Calculated properties

Zr<sub>2</sub>Ti<sub>2</sub>Nb<sub>2</sub>Ni<sub>9</sub> (P1, no. 1) / HSE06 (remark: doubtful: it includes the strain energy of another functional's geometry) / alloy formation enthalpy from the Cm parent compounds Ti<sub>2</sub>Nb<sub>4</sub>Ni<sub>9</sub> and Zr<sub>4</sub>Ti<sub>2</sub>Ni<sub>9</sub>: 11.30 meV/atom